Calculations on a surface Cu atom (bonded to 9 Cu, and to Cl of the adsorbate; level with the adsorbate-free surface's top heavy atom; one of 6 alike) beside the adsorbed product of the step MoO2Cl* → MoO2* + Cl* (earlier: MoO2Cl2 dissociates at its bond to Cl) on clean (111) surface of copper (adsorption density 1.14 nm⁻²) with PBEsol ΔSCF on r2SCAN+rVV10 geometries (remark: its lab check passed, but had no case like this; the product may have lower forms) yield a Cu 2p3/2 binding energy (referenced to the Fermi level, calibrated to one measured line) of 932.57 eV and a Cu 2p3/2 binding energy shift relative to the substrate peak of -0.24 eV.